Computed values

Task: estimate the HSE06 on r²SCAN geometries result for a Ga atom (bonded to 6 O at 1.88 to 2.34 Å) in a-InGaZnO4 cooled at a rate of 270 × 10¹² K/s (defect-free, quenched sample 4) (remark: such values missed their lab check; a learned potential made the glass; the sign means little, as η is near 1).
Answer: NQCC C_Q for Ga-71 25.2 MHz